Simulation summary

When the gas-phase reaction Zr(NMe2)3(SMe) → Zr(NMe2)3 + SMe is calculated with PBE0-D3(BJ), the Zr-L bond length in the reactant (L = leaving ligand, bound through S) is 2.493 Å, the Σ(Wiberg-Mayer bond orders) to the leaving ligand is 0.86, the relaxed force constant of the dissociating bond is 157 N/m, the Bader charge of the leaving ligand in the reactant is -0.64 e and the ΔE_elec for dissociation into unrelaxed fragments is 391 kJ/mol.